{"formula": "BiSbTe3", "sg": "Pnma", "case": "wavelength: 980, thickness: 1500, diameter: 30, bias: 3, gap: HSE06, bands: hse06, shift: 0.25", "xc": "HSE06, with r2SCAN's spin-orbit correction and a shift set by hand", "remark": "with an input set by hand", "calculated band gap in the photodiode [eV]": 0.58}
{"formula": "Ba2Pd(AsO4)2", "sg": "C2/m", "xc": "HSE06, with r2SCAN's spin-orbit correction", "calculated band gap in the photodiode [eV]": 3.65}